Relaxed structures from a DFT study of interstitial C near the interface of Al2O3 on 4H-SiC(0001)

They can include metastable forms and reference structures, such as a clean host or a free molecule. Learned potentials proposed many of the starting structures, and made any amorphous part.

A periodic cell (Al50C76H4O81Si75, charge +2), relaxed in r2SCAN:
286
Lattice="11.0974 0 0 -0.4268 11.0892 0 0.2194 0.2714 24.2736" pbc="T T T"
C 8.161 0.759 0.111
C 10.308 3.04 0.203
C 7.298 3.708 0.196
C 4.265 4.399 0.159
C 6.467 6.618 0.211
C 0.426 8.168 0.2
C 8.665 8.877 0.241
C 5.568 9.591 0.162
C 0.043 0.051 0.281
C 5.158 1.476 0.298
C 3.411 7.471 0.258
C 2.571 10.436 0.278
C 2.196 2.297 0.364
C 1.275 5.194 0.362
C 9.445 5.939 0.411
Si 4.724 6.148 0.745
Si 6.469 0.225 0.787
Si 8.589 2.482 0.773
Si 5.592 3.23 0.82
Si 6.876 8.362 0.768
Si 8.985 10.644 0.838
Si 0.442 1.801 0.866
Si 7.714 5.409 0.882
Si 1.689 6.972 0.851
Si 3.908 9.165 0.882
Si 0.858 9.858 0.873
Si 3.476 1.032 0.968
Si 2.622 4.014 0.985
Si 10.689 4.698 1.036
Si 9.899 7.658 0.971
C 6.458 0.252 2.711
C 8.589 2.477 2.71
C 5.591 3.224 2.732
C 4.724 6.181 2.689
C 6.896 8.395 2.695
C 9.013 10.624 2.741
C 3.462 1.014 2.814
C 0.48 1.759 2.765
C 2.607 3.98 2.834
C 7.721 5.426 2.771
C 1.74 6.922 2.761
C 9.871 7.663 2.827
C 3.879 9.158 2.76
C 0.903 9.881 2.766
C 10.706 4.695 2.868
Si 6.883 1.984 3.342
Si 5.176 7.901 3.333
Si 1.745 0.514 3.4
Si 9.858 1.259 3.375
Si 3.904 2.743 3.414
Si 0.9 3.465 3.441
Si 8.985 4.188 3.41
Si 6.008 4.95 3.363
Si 3.037 5.714 3.393
Si 0.05 6.432 3.438
Si 8.15 7.157 3.381
Si 2.176 8.646 3.389
Si 10.289 9.397 3.4
Si 7.308 10.118 3.355
Si 4.334 10.865 3.39
C 1.755 0.508 5.298
C 9.865 1.253 5.283
C 6.878 1.982 5.259
C 3.899 2.726 5.303
C 0.907 3.459 5.322
C 9.001 4.193 5.301
C 6.017 4.945 5.27
C 3.04 5.693 5.292
C 0.052 6.422 5.318
C 8.156 7.158 5.279
C 5.173 7.898 5.256
C 2.183 8.64 5.291
C 10.295 9.391 5.295
C 7.308 10.114 5.264
C 4.322 10.857 5.287
Si 6.458 0.259 5.884
Si 3.466 0.999 5.906
Si 0.474 1.733 5.921
Si 8.576 2.472 5.908
Si 5.61 3.219 5.897
Si 2.618 3.96 5.911
Si 10.713 4.69 5.919
Si 7.727 5.434 5.898
Si 4.749 6.176 5.894
Si 1.759 6.914 5.913
Si 9.863 7.66 5.902
Si 6.881 8.389 5.884
Si 3.894 9.129 5.89
Si 0.906 9.872 5.913
Si 9.011 10.619 5.901
C 6.45 0.252 7.78
C 3.469 0.997 7.808
C 0.48 1.725 7.816
C 8.572 2.469 7.81
C 5.616 3.218 7.794
C 2.623 3.95 7.801
C 10.716 4.686 7.806
C 7.742 5.434 7.788
C 4.756 6.165 7.799
C 1.759 6.9 7.808
C 9.87 7.658 7.785
C 6.886 8.38 7.78
C 3.893 9.123 7.812
C 0.914 9.858 7.817
C 9.014 10.615 7.8
Si 8.142 0.739 8.426
Si 5.185 1.495 8.412
Si 2.188 2.231 8.427
Si 10.285 2.955 8.421
Si 7.314 3.729 8.439
Si 4.332 4.433 8.421
Si 1.331 5.164 8.416
Si 9.444 5.94 8.422
Si 6.471 6.652 8.423
Si 3.468 7.379 8.396
Si 0.472 8.128 8.426
Si 8.593 8.886 8.411
Si 5.623 9.612 8.386
Si 2.611 10.372 8.426
Si 10.728 11.084 8.439
C 8.106 0.726 10.336
C 5.184 1.504 10.298
C 2.192 2.237 10.339
C 10.272 2.941 10.312
C 4.332 4.418 10.333
C 1.333 5.145 10.311
C 9.465 5.961 10.302
C 6.48 6.641 10.318
C 3.455 7.36 10.337
C 0.483 8.108 10.327
C 8.594 8.895 10.294
C 5.628 9.593 10.3
C 10.745 11.057 10.349
C 7.322 3.751 10.369
C 2.625 10.38 10.404
Si 3.914 9.106 10.695
Si 0.476 1.72 10.903
Si 8.554 2.456 10.868
Si 5.633 3.212 10.944
Si 2.616 3.96 10.929
Si 10.702 4.687 10.916
Si 4.789 6.133 10.914
Si 1.723 6.843 10.906
Si 6.919 8.354 10.934
Si 8.994 10.614 10.908
Si 6.379 0.228 10.971
Si 3.493 1.062 10.952
Si 7.808 5.487 11.018
Si 9.857 7.682 10.962
Si 0.917 9.797 10.976
H 0.495 1.706 12.381
H 4.745 6.11 12.405
O 8.435 2.396 12.529
O 10.656 4.703 12.506
O 6.949 8.235 12.531
O 3.586 1.271 12.611
O 5.625 3.143 12.644
O 2.731 4.022 12.623
O 1.736 6.739 12.576
O 9.744 7.909 12.63
C 4.255 8.794 12.615
O 0.964 9.51 12.617
O 9.028 10.727 12.551
O 5.601 11.221 12.581
O 8.063 5.654 12.66
Al 3.895 2.931 13.595
Al 8.109 7.43 13.569
O 4.591 8.316 13.576
Al 4.686 0.251 13.75
Al 9.563 1.135 13.695
Al 7.037 2.518 13.734
Al 9.392 4.298 13.654
Al 1.45 8.107 13.723
Al 10.012 9.513 13.733
Al 2.455 5.348 13.951
O 10.276 2.724 14.119
O 10.535 11.19 14.311
O 2.81 10.369 14.504
O 7.936 1.098 14.572
O 4.95 1.853 14.646
O 7.776 3.869 14.594
O 8.565 8.981 14.619
O 3.89 4.409 14.746
O 2.609 7.033 14.725
O 2.028 1.849 14.8
O 0.209 8.67 14.827
Al 1.149 11.218 14.843
O 1.184 4.598 15.009
O 9.751 5.413 15.022
Al 0.636 2.873 15.068
O 7.546 6.864 15.216
O 5.195 10.549 15.218
Al 7.909 5.214 15.758
Al 6.726 11.257 15.814
Al 3.804 9.681 16.026
Al 0.072 5.554 16.061
Al 8.065 8.426 16.238
Al 4.753 1.414 16.352
Al 4.415 4.45 16.445
Al 2.764 7.212 16.493
O 10.903 2.42 16.616
O 0.569 10.779 16.558
O 6.225 4.441 16.743
O 0.923 6.936 16.729
Al 0.287 8.648 16.666
O 2.247 8.962 16.709
O 4.458 8.025 16.782
O 6.431 1.491 16.877
O 7.365 10.071 16.924
O 3.452 11.154 17.034
O 4.053 2.829 17.168
O 9.62 8.46 17.168
O 8.91 5.128 17.296
O 3.216 5.579 17.259
Al 0.207 1.012 17.605
Al 6.849 3.029 17.728
O 0.331 4.713 17.672
O 7.226 7.462 17.688
Al 10.027 3.593 17.782
Al 1.888 10.487 17.817
O 8.518 2.69 18.146
Al 5.56 7.786 18.191
O 1.843 1.137 18.366
Al 1.864 5.197 18.439
Al 8.63 6.555 18.355
O 9.631 11.211 18.532
Al 3.27 2.153 18.613
O 0.545 9.108 18.562
Al 7.079 10.312 18.706
O 5.494 9.49 18.855
Al 9.86 9.139 19.007
O 10.671 2.548 19.182
O 2.372 3.589 19.22
O 2.662 9.988 19.294
Al 9.127 1.454 19.41
O 6.129 3.488 19.362
O 9.816 7.279 19.432
O 7.348 0.821 19.539
O 4.59 1.19 19.457
O 5.311 6.474 19.504
O 8.132 9.284 19.616
O 8.106 5.549 19.731
O 1.666 6.467 19.685
Al 4.264 10.465 19.664
Al 1.744 8.437 19.822
Al 6.449 5.151 19.945
Al 1.01 2.836 20.118
Al 5.901 2.054 20.453
O 3.353 8.151 20.592
Al 9.417 6.295 20.917
O 10.17 9.727 20.895
O 1.515 1.359 21.03
Al 4.386 6.907 21.072
O 9.609 1.18 21.196
O 0.639 4.186 21.161
Al 1.484 5.813 21.431
Al 8.5 9.18 21.409
O 4.487 10.332 21.423
Al 11.145 0.262 21.48
O 1.331 9.111 21.502
O 4.406 2.547 21.587
O 3.396 5.467 21.59
O 11.01 6.843 21.736
O 8.265 7.394 21.713
O 7.19 2.336 21.778
O 6.429 5.149 21.772
O 5.71 7.883 21.843
O 9.228 4.687 21.99
Al 2.998 9.325 22.04
O 7.257 10.364 21.955
Al 2.976 1.424 22.124
Al 8.248 0.943 22.376
Al 7.64 3.953 22.505
Al -0.006 8.503 22.541
Al 5.739 9.603 22.468
Al 3.919 4.056 22.601
Al 6.863 6.784 22.56
Al 10.817 4.187 22.72
O 2.741 10.941 23.03
O 0.386 0.327 23.13
O 3.485 8.004 23.099
O 9.373 9.142 23.096
O 2.588 2.802 23.163
O 1.211 5.23 23.206
H 5.352 1.737 23.477
H 9.716 6.261 23.597

A periodic cell (Al50C76H4O81Si75, charge -2), relaxed in r2SCAN:
286
Lattice="11.0974 0 0 -0.4268 11.0892 0 0.2194 0.2714 24.2736" pbc="T T T"
C 8.171 0.77 0.118
C 10.32 3.05 0.203
C 7.309 3.722 0.204
C 4.28 4.414 0.162
C 6.478 6.633 0.216
C 0.431 8.179 0.201
C 5.578 9.604 0.178
C 0.05 0.056 0.281
C 5.169 1.488 0.307
C 3.422 7.487 0.263
C 8.669 8.886 0.256
C 2.579 10.449 0.283
C 2.208 2.309 0.365
C 1.287 5.21 0.366
C 9.453 5.952 0.412
Si 6.479 0.239 0.81
Si 8.6 2.494 0.788
Si 5.604 3.242 0.838
Si 4.733 6.165 0.764
Si 6.883 8.375 0.795
Si 0.452 1.806 0.868
Si 7.724 5.425 0.898
Si 1.699 6.988 0.863
Si 3.915 9.179 0.901
Si 0.866 9.868 0.886
Si 8.992 10.655 0.858
Si 3.485 1.045 0.979
Si 2.637 4.029 0.991
Si 10.7 4.712 1.041
Si 9.906 7.671 0.985
C 6.466 0.269 2.724
C 8.597 2.491 2.712
C 5.602 3.24 2.738
C 4.73 6.2 2.697
C 6.9 8.412 2.709
C 9.015 10.639 2.75
C 3.47 1.03 2.819
C 0.487 1.763 2.752
C 2.626 3.997 2.826
C 7.726 5.446 2.774
C 1.749 6.939 2.762
C 9.875 7.679 2.83
C 3.885 9.174 2.772
C 0.911 9.893 2.769
C 10.717 4.707 2.862
Si 1.754 0.524 3.42
Si 9.866 1.275 3.397
Si 6.892 2.002 3.372
Si 3.915 2.76 3.436
Si 0.921 3.468 3.43
Si 8.99 4.206 3.423
Si 6.011 4.968 3.387
Si 3.043 5.73 3.419
Si 8.154 7.177 3.41
Si 5.182 7.918 3.369
Si 2.181 8.659 3.418
Si 10.294 9.414 3.421
Si 7.312 10.133 3.389
Si 4.341 10.881 3.418
Si 0.057 6.45 3.452
C 1.763 0.515 5.302
C 9.871 1.275 5.292
C 6.888 2.005 5.276
C 3.913 2.746 5.312
C 0.943 3.449 5.273
C 9.004 4.219 5.29
C 6.01 4.97 5.273
C 3.041 5.712 5.307
C 0.053 6.441 5.309
C 8.152 7.187 5.289
C 5.176 7.92 5.276
C 2.184 8.652 5.305
C 10.295 9.416 5.295
C 7.308 10.133 5.286
C 4.329 10.876 5.3
Si 6.463 0.28 5.927
Si 3.472 1.018 5.931
Si 0.488 1.751 5.939
Si 8.59 2.509 5.94
Si 5.621 3.249 5.935
Si 2.624 3.976 5.94
Si 10.753 4.676 5.878
Si 7.716 5.462 5.921
Si 4.748 6.202 5.946
Si 9.863 7.689 5.929
Si 6.879 8.41 5.949
Si 3.894 9.147 5.934
Si 0.903 9.88 5.947
Si 9.011 10.638 5.94
Si 1.748 6.926 5.957
C 10.793 4.633 7.674
C 6.449 0.284 7.81
C 3.476 1.017 7.808
C 0.495 1.735 7.817
C 8.584 2.517 7.827
C 5.636 3.26 7.819
C 2.633 3.972 7.819
C 7.716 5.485 7.773
C 4.747 6.212 7.831
C 1.739 6.919 7.836
C 9.848 7.692 7.78
C 6.861 8.422 7.84
C 3.881 9.152 7.824
C 0.9 9.861 7.827
C 8.999 10.64 7.818
Si 9.491 5.899 8.324
Si 5.186 1.537 8.431
Si 2.2 2.249 8.441
Si 10.305 2.996 8.437
Si 4.337 4.48 8.442
Si 10.72 11.1 8.437
Si 8.146 0.795 8.451
Si 7.358 3.809 8.479
Si 1.303 5.186 8.452
Si 6.479 6.699 8.524
Si 3.437 7.424 8.463
Si 0.425 8.114 8.476
Si 8.565 8.89 8.498
Si 5.587 9.65 8.475
Si 2.597 10.387 8.453
C 9.861 5.521 9.937
C 8.086 0.871 10.35
C 5.176 1.566 10.306
C 10.342 2.842 10.343
C 4.351 4.475 10.341
C 10.723 11.067 10.321
C 2.22 2.242 10.355
C 7.335 3.873 10.406
C 1.433 5.128 10.372
C 8.92 6.513 10.371
C 6.264 6.768 10.416
C 3.344 7.452 10.359
C 0.392 8.139 10.385
C 8.463 9.126 10.363
C 5.528 9.687 10.382
C 2.583 10.414 10.36
Si 0.524 1.665 10.916
Si 8.572 2.575 10.904
Si 5.649 3.284 10.923
Si 2.685 3.952 10.942
Si 10.85 4.534 10.933
Si 8.957 10.767 10.923
Si 6.392 0.318 10.985
Si 3.496 1.049 10.958
Si 4.62 6.235 10.966
Si 1.656 6.878 10.971
Si 9.708 7.92 11.033
Si 6.805 8.468 11.029
Si 3.829 9.157 10.955
Si 0.883 9.849 10.957
Si 7.598 5.662 11.148
H 0.591 1.616 12.397
O 10.572 4.701 12.497
H 4.53 6.169 12.467
O 6.175 0.342 12.625
O 3.642 1.146 12.647
O 8.431 2.514 12.585
O 5.62 3.208 12.607
O 2.785 3.982 12.639
O 6.862 8.323 12.639
O 3.717 9.242 12.623
O 0.9 9.721 12.617
O 9.07 10.846 12.566
O 1.785 6.854 12.652
O 9.698 8.043 12.713
O 7.926 5.691 12.805
Al 4.241 10.821 13.465
Al 4.03 2.922 13.555
Al 9.317 4.187 13.613
Al 8.082 7.494 13.592
Al 1.996 8.511 13.652
Al 10.095 9.532 13.742
Al 9.554 1.14 13.757
Al 6.906 2.413 13.772
Al 2.555 5.455 13.888
O 10.323 2.701 14.132
O 10.448 11.197 14.464
O 7.955 1.079 14.623
O 2.722 10.162 14.619
O 5.145 1.998 14.657
O 7.737 3.787 14.655
O 3.935 4.433 14.726
O 2.865 7.125 14.725
O 8.617 9.031 14.676
O 0.454 8.854 14.799
O 2.023 1.685 14.902
Al 1.078 11.051 14.861
Al 0.709 2.831 15.038
O 1.274 4.581 14.953
O 9.759 5.295 15.034
O 5.147 10.495 15.152
O 7.629 6.887 15.288
Al 7.968 5.192 15.713
Al 6.689 11.208 15.78
Al 0.14 5.525 15.951
Al 3.816 9.642 16.069
Al 4.733 1.399 16.245
Al 8.123 8.439 16.259
Al 4.428 4.425 16.41
Al 2.827 7.191 16.478
O 10.951 2.424 16.631
O 0.957 6.93 16.613
Al 0.361 8.658 16.614
O 0.585 10.698 16.635
O 6.202 4.43 16.788
O 4.528 8.025 16.826
O 6.389 1.409 16.906
O 2.312 8.908 16.877
O 7.344 10.057 16.936
O 3.468 11.146 17.046
O 4.037 2.801 17.131
O 9.69 8.497 17.172
O 8.881 5.093 17.314
O 3.237 5.566 17.265
Al 0.227 0.97 17.544
O 0.338 4.737 17.623
Al 6.84 2.985 17.675
Al 10.029 3.6 17.739
O 7.278 7.481 17.752
Al 1.917 10.475 17.866
O 8.518 2.652 18.084
Al 5.607 7.793 18.218
O 1.831 1.139 18.382
Al 1.868 5.192 18.407
Al 8.63 6.497 18.362
O 9.659 11.26 18.546
Al 3.278 2.14 18.573
O 0.572 9.079 18.627
Al 7.1 10.333 18.707
O 5.525 9.496 18.905
Al 9.893 9.091 18.99
O 10.615 2.659 19.236
O 2.375 3.583 19.2
Al 9.143 1.492 19.395
O 6.157 3.468 19.358
O 9.813 7.25 19.425
O 2.664 10.043 19.381
O 4.594 1.202 19.475
O 5.346 6.467 19.524
O 7.36 0.834 19.566
O 8.178 9.322 19.62
O 1.685 6.453 19.683
Al 4.289 10.485 19.682
O 8.125 5.514 19.76
Al 1.777 8.429 19.829
Al 6.463 5.123 19.94
Al 1.008 2.845 20.098
Al 5.927 2.051 20.445
O 3.393 8.151 20.577
Al 9.426 6.285 20.92
O 10.203 9.708 20.935
O 1.505 1.376 21.039
Al 4.415 6.905 21.073
O 9.613 1.175 21.197
O 0.675 4.187 21.176
Al 1.498 5.817 21.427
Al 8.517 9.187 21.412
O 4.516 10.335 21.442
Al 11.147 0.27 21.476
O 1.364 9.062 21.52
O 4.429 2.562 21.596
O 3.416 5.476 21.597
O 11.011 6.841 21.734
O 8.273 7.395 21.702
O 7.206 2.342 21.791
O 6.445 5.148 21.779
O 5.731 7.886 21.852
O 9.247 4.687 22.004
Al 3.021 9.336 22.038
O 7.271 10.364 21.968
Al 2.989 1.439 22.112
Al 8.261 0.946 22.384
Al 7.655 3.956 22.518
Al -0.006 8.517 22.539
Al 5.756 9.602 22.491
Al 3.939 4.064 22.609
Al 6.881 6.785 22.568
Al 10.842 4.195 22.726
O 2.741 10.955 23.021
O 0.37 0.29 23.128
O 3.516 8.023 23.102
O 9.362 9.127 23.11
O 2.603 2.813 23.161
O 1.228 5.249 23.207
H 5.366 1.747 23.487
H 9.722 6.277 23.599

A periodic cell (Al50C76H4O81Si75, charge -2), relaxed in r2SCAN:
286
Lattice="11.0974 0 0 -0.4268 11.0892 0 0.2194 0.2714 24.2736" pbc="T T T"
C 8.164 0.804 0.112
C 10.312 3.09 0.219
C 7.302 3.757 0.201
C 4.27 4.448 0.16
C 6.471 6.668 0.21
C 0.424 8.22 0.187
C 5.571 9.637 0.166
C 0.044 0.103 0.281
C 5.161 1.531 0.299
C 3.422 7.522 0.28
C 8.66 8.925 0.256
C 2.577 10.484 0.268
C 2.197 2.346 0.361
C 1.281 5.25 0.37
C 9.447 5.994 0.407
Si 6.469 0.278 0.795
Si 8.592 2.532 0.787
Si 5.596 3.285 0.836
Si 4.729 6.201 0.765
Si 6.877 8.413 0.787
Si 0.444 1.853 0.879
Si 7.718 5.464 0.893
Si 1.691 7.033 0.859
Si 3.912 9.221 0.896
Si 0.858 9.912 0.869
Si 8.987 10.696 0.851
Si 3.478 1.084 0.968
Si 2.625 4.069 0.989
Si 10.691 4.758 1.045
Si 9.9 7.715 0.977
C 6.455 0.327 2.707
C 8.585 2.548 2.708
C 5.593 3.299 2.73
C 4.725 6.251 2.689
C 6.892 8.466 2.699
C 9.01 10.698 2.74
C 3.459 1.086 2.803
C 0.478 1.833 2.762
C 2.607 4.053 2.825
C 7.717 5.501 2.769
C 1.736 7 2.752
C 9.866 7.736 2.822
C 3.88 9.236 2.758
C 0.899 9.957 2.752
C 10.701 4.771 2.864
Si 1.743 0.592 3.408
Si 9.855 1.336 3.388
Si 6.879 2.061 3.361
Si 3.906 2.818 3.418
Si 0.897 3.545 3.446
Si 8.977 4.266 3.42
Si 6.005 5.027 3.386
Si 3.034 5.792 3.4
Si 0.045 6.512 3.446
Si 8.146 7.234 3.401
Si 5.171 7.977 3.354
Si 2.174 8.731 3.391
Si 10.286 9.472 3.408
Si 7.302 10.194 3.368
Si 4.331 10.943 3.404
C 1.747 0.607 5.287
C 9.857 1.351 5.279
C 6.87 2.081 5.262
C 3.902 2.819 5.281
C 0.899 3.56 5.304
C 8.982 4.29 5.287
C 6.005 5.044 5.276
C 3.031 5.792 5.273
C 0.043 6.521 5.303
C 8.144 7.253 5.285
C 5.162 7.991 5.253
C 2.179 8.75 5.261
C 10.286 9.484 5.284
C 7.296 10.21 5.257
C 4.316 10.955 5.281
Si 6.448 0.358 5.905
Si 3.461 1.102 5.918
Si 0.47 1.843 5.929
Si 8.567 2.577 5.927
Si 5.599 3.324 5.929
Si 2.623 4.055 5.906
Si 10.694 4.792 5.918
Si 7.712 5.531 5.93
Si 4.728 6.274 5.929
Si 1.756 7.034 5.909
Si 9.856 7.753 5.923
Si 6.864 8.49 5.907
Si 3.885 9.227 5.913
Si 0.898 9.969 5.919
Si 9 10.713 5.906
C 2.621 4.06 7.745
C 1.749 7.048 7.744
C 6.441 0.371 7.779
C 3.457 1.119 7.79
C 0.473 1.856 7.798
C 8.566 2.59 7.809
C 5.599 3.344 7.815
C 10.679 4.801 7.765
C 7.718 5.55 7.806
C 4.723 6.285 7.805
C 9.855 7.766 7.787
C 6.859 8.507 7.779
C 3.88 9.241 7.794
C 0.896 9.974 7.789
C 8.998 10.723 7.777
Si 1.316 5.304 8.339
Si 11.142 0.124 8.405
Si 8.141 0.862 8.423
Si 5.169 1.616 8.421
Si 2.185 2.377 8.44
Si 10.285 3.092 8.438
Si 6.431 6.784 8.444
Si 0.471 8.234 8.448
Si 8.57 8.99 8.42
Si 5.585 9.739 8.435
Si 2.602 10.484 8.423
Si 7.302 3.843 8.481
Si 4.289 4.568 8.488
Si 9.434 6.047 8.453
Si 3.435 7.509 8.472
C 1.635 5.416 10.025
C 11.138 0.13 10.273
C 8.133 0.86 10.312
C 5.178 1.629 10.292
C 2.194 2.392 10.345
C 10.276 3.072 10.311
C 9.427 6.081 10.319
C 6.441 6.812 10.3
C 0.465 8.25 10.339
C 8.564 9.006 10.288
C 5.589 9.771 10.331
C 2.597 10.513 10.309
C 7.333 3.861 10.415
C 4.346 4.559 10.403
C 3.475 7.566 10.354
Si 6.425 0.388 10.942
Si 3.47 1.149 10.921
Si 0.485 1.866 10.88
Si 8.585 2.571 10.93
Si 9.856 7.786 10.946
Si 3.886 9.272 10.92
Si 0.884 9.995 10.895
Si 9.003 10.713 10.862
Si 5.629 3.341 10.959
Si 2.551 4.147 11.038
Si 4.749 6.324 10.952
Si 6.854 8.525 10.969
Si 7.729 5.654 11.053
Si 1.739 6.978 11.056
Si 10.517 4.777 11.152
C 1.089 5.212 11.525
H 0.505 1.776 12.354
H 4.753 6.33 12.439
O 9.655 4.574 12.467
O 9.098 10.716 12.509
O 6.279 0.48 12.611
O 3.649 1.156 12.596
O 8.453 2.262 12.598
O 5.686 3.123 12.643
O 7.611 5.99 12.637
O 1.956 7.469 12.611
O 9.703 7.95 12.612
O 6.869 8.538 12.579
O 3.796 9.488 12.573
O 0.867 10.033 12.563
O 3.014 3.869 12.723
Al 2.068 8.94 13.418
Al 4.118 2.735 13.536
Al 7.965 7.507 13.521
Al 4.338 10.959 13.532
Al 6.912 2.122 13.641
Al 9.524 0.965 13.733
Al 10.067 9.448 13.67
Al 9.269 3.814 13.884
Al 2.721 5.032 14.089
O 10.368 2.485 14.17
O 10.343 11.069 14.524
O 7.963 0.932 14.646
O 5.066 1.579 14.591
O 8.621 8.912 14.63
O 2.762 10.161 14.627
O 7.653 3.631 14.66
O 0.515 8.928 14.699
O 3.118 6.567 14.793
O 4.019 4.005 14.891
Al 0.985 10.901 14.873
O 1.988 1.488 14.989
O 1.282 4.341 15.003
Al 0.715 2.634 15.124
O 9.761 5.011 15.148
O 5.239 10.263 15.135
O 7.654 6.778 15.265
Al 7.899 5.075 15.744
Al 6.684 11.082 15.804
Al 0.174 5.366 15.948
Al 3.86 9.511 16.036
Al 8.152 8.33 16.232
Al 4.691 1.298 16.29
Al 2.857 7.022 16.416
Al 4.44 4.314 16.536
O 0.949 6.833 16.462
Al 0.391 8.559 16.503
O 10.95 2.323 16.704
O 0.567 10.557 16.654
O 6.222 4.349 16.833
O 4.536 7.916 16.836
O 2.316 8.767 16.787
O 6.372 1.319 16.89
O 7.396 9.965 16.952
O 9.731 8.412 17.125
O 3.516 10.99 17.053
O 4.067 2.68 17.234
O 8.826 4.989 17.362
O 3.24 5.442 17.361
Al 0.247 0.84 17.554
Al 6.843 2.874 17.691
O 0.333 4.678 17.658
O 7.299 7.403 17.741
Al 10.013 3.532 17.765
Al 1.939 10.333 17.833
O 8.519 2.54 18.07
Al 5.627 7.718 18.203
O 1.852 1.002 18.368
Al 8.627 6.409 18.372
Al 1.864 5.097 18.462
Al 3.246 2.035 18.643
O 0.601 8.985 18.634
O 9.68 11.187 18.582
Al 7.128 10.252 18.71
Al 9.921 9 18.947
O 5.559 9.411 18.912
O 2.345 3.485 19.243
O 10.57 2.639 19.298
O 2.713 9.917 19.335
Al 9.145 1.421 19.403
O 6.168 3.397 19.372
O 9.822 7.179 19.408
O 4.586 1.125 19.518
O 5.357 6.401 19.515
O 7.358 0.759 19.568
O 8.219 9.256 19.62
O 1.68 6.391 19.694
Al 4.314 10.411 19.658
O 8.122 5.474 19.798
Al 1.79 8.363 19.838
Al 6.467 5.058 19.942
Al 0.961 2.822 20.151
Al 5.918 1.994 20.465
O 3.377 8.072 20.622
Al 9.433 6.262 20.927
O 1.511 1.343 21.027
O 10.225 9.657 20.973
Al 4.442 6.849 21.056
O 9.609 1.111 21.203
O 0.67 4.178 21.207
Al 1.508 5.804 21.44
Al 8.524 9.166 21.414
O 4.517 10.284 21.424
O 1.38 9.071 21.515
Al 10.727 11.319 21.483
O 4.425 2.538 21.603
O 3.423 5.442 21.595
O 11.019 6.839 21.73
O 8.294 7.377 21.722
O 7.206 2.314 21.793
O 6.431 5.119 21.784
O 5.739 7.852 21.834
O 9.245 4.679 22.02
Al 3.033 9.315 22.032
O 7.264 10.334 21.962
Al 2.973 1.437 22.119
Al 8.257 0.917 22.386
Al 7.654 3.938 22.518
Al -0.01 8.527 22.511
Al 5.75 9.569 22.486
Al 3.948 4.052 22.615
Al 6.887 6.765 22.566
Al 10.837 4.215 22.748
O 2.759 10.96 23.012
O 0.396 0.391 23.13
O 3.544 8.048 23.124
O 9.357 9.164 23.117
O 2.593 2.826 23.154
O 1.226 5.271 23.217
H 5.36 1.793 23.48
H 9.716 6.317 23.595
